DFT results

Q: What does r²SCAN on HSE06 geometries give for C on Si's site next to interstitial Cu in α-quartz SiO2 in P3221 (charge 0, spin 1/2, about C2 symmetry, nucleus: Cu with 2 O at 1.78 Å and 1 C at 1.91 Å, part of the defect and with the most spin) (remark: not checked against measurements)?
A: The ⁶³Cu quadrupole coupling constant C_Q is -34.6 MHz.

Task: estimate the LAK on r²SCAN geometries result for an O atom (bonded to 1 In and 2 Ga; 2.85 Å from the defect) at an O vacancy (charge 0; the missing O was bonded to 1 In and 2 Ga; nearest metals Ga at 1.4 Å, Ga at 1.5 Å, In at 2.3 Å, In at 3.3 Å and In at 3.7 Å) in amorphous InGaZnO4 quenched at 270 K/ps (remark: such values missed their lab check; a learned potential made the glass; includes a lasting rearrangement of the glass).
Answer: ¹⁷O quadrupolar coupling constant C_Q 4.37 MHz

Task: estimate the RPBE-D3//r²SCAN+rVV10 result for EtOH adsorbed on aminated monoclinic HfO2(001), with 3.8 bridging NH2 and 3.8 bridging OH per nm² (coverage 0.95 per nm², intact) (remark: not checked against measurements; the surface is metastable, as it has a lower form).
Answer: adsorption energy, negative when adsorption is favourable -0.81 eV

Q: What does PBEsol ΔSCF on r²SCAN+rVV10 geometries give for an F atom (bonded to Al of the surface; accepting an H bond from O) of reacted HF (split into F (on Al) and H (on O)) on clean amorphous Al2O3 surface (surface concentration Γ = 0.90 nm⁻²) (remark: its lab check passed, but had no case like this; one small patch, and a learned potential made the glass; other products may be lower)?
A: The F 1s XPS binding energy referred to the vacuum level of the surface before adsorption and calibrated to a single measured peak is 691.28 eV.

Q: What does RPBE//r²SCAN+rVV10 give for the etch step HBr(g) → Br (on 3 Cu) + H (on 3 Cu) (HBr breaking its H-Br bond) on clean Cu(111) (lateral cell area of 0.88 nm²) (remark: not checked against measurements; the saddle covers only part of the step)?
A: The E_a from an intermediate is 0.13 eV, the energy of the transition state relative to the isolated reactants is -0.80 eV, the energy barrier for the back reaction is 0.12 eV and the highest overall barrier between any state and a later state on the energy profile is 0.18 eV.

Q: What does r²SCAN+rVV10 on rescaled rev-vdW-DF2 geometries give for near-surface diffusion of atomic C into the Rh(100) slab (1.7 C atoms/nm², from the lowest-energy site within 2.15 Å below the surface to the lowest-energy site at a depth of 2.15–4.3 Å)?
A: The overall activation energy (no ZPE) is 1.78 eV.

Q: What does B3LYP-D4/C-PCM with no outer waters give for [Bi(OH)2(H2O)4]+ in aqueous media (roughly octahedral, singlet)?
A: The highest ν_harm is 3847 cm^-1.

Q: What does r²SCAN+rVV10 give for Ru_3/TaC(100) (clean surface) (lowest in energy among the heaped or upright isomers)?
A: The shortest Ru-Ru internuclear distance in the cluster is 2.35 Å, the nearest-neighbour distance to surface C is 1.93 Å, the q_B(cluster) is -0.68 e, the net Hirshfeld spin moment of the cluster is 2.7 Bohr magnetons and the adhesion energy of the cluster to the support, without cluster relaxation energy (positive = attractive) is 7.62 eV.

Task: estimate the a collision-limit estimate on PBE0-D3(BJ) with Lindemann falloff result for the gas-phase reaction Al(CH3CH(CH2)CH3)2Cp → Al(CH3CH(CH2)CH3)2 + Cp (remark: not checked against measurements).
Answer: common logarithm of an upper bound to k in s⁻¹ at 300 °C, N2 bath gas at 100 Pa -9.7

Q: What does r2SCAN give for a self-supporting film (orientation (110), thickness 1.24 nm) of RuSi in Pm-3m, No. 221 (conduction along [1-10] at 300 K, 6 atomic planes thick) (remark: not checked against measurements)?
A: The ballistic conductance normalised to width is 7.73 G₀/nm, the ballistic electrical conductance divided by cross-section area is 0.484 ×10¹⁵ S/m², the specific ballistic conductance (G/A) divided by its bulk value is 1.12 and the CRTA conductivity divided by the bulk value at identical τ is 0.835.

Task: estimate the PBEsol ΔSCF on r²SCAN+rVV10 geometries result for an O atom (bonded to Mo, and to Si and Co of the surface; one of 2 alike) of intact adsorbed MoO2Cl2 on uncovered (111) face of CoSi2 with a terminal silicon–cobalt–silicon trilayer (surface concentration Γ = 0.91 nm⁻²) (remark: not checked against measurements; partly dissociated, with a bond stretched by over 18%).
Answer: O 1s XPS chemical shift referenced to O bonded to Mo in the free MoO2Cl2 molecule after addition of the adsorbate-free surface's work function -2.68 eV

Q: What does HISS give for oxygen interstitial (O_i) in a-In-Ga-Zn-O with In:Ga:Zn = 2:1:3 (at a site where it rests at charge 0 as a peroxide ion, with O bonded to In at 2.09 Å, In at 2.19 Å, and O bonded to In at 2.20 Å, Zn at 2.24 Å, Fermi level at the conduction band minimum, against ½O2) (remark: a learned potential made the glass; not checked against measurements, and a related check on crystals missed; one site in one model)?
A: The formation energy of the defect in the 0 charge state is 0.84 eV and the formation energy of the defect in the -2 charge state is -1.76 eV.